Computed values

DFT-r2SCAN predicts that the manganese-containing Σ = 13 (431)[1̄11] symmetrical tilt boundary in body-centred cubic Mo (segregant areal density 0.99 nm^-2) (remark: this method missed its lab check) has an impurity segregation energy at its preferred segregation site, relative to its preferred site in bulk molybdenum (negative if bound) of -0.34 eV.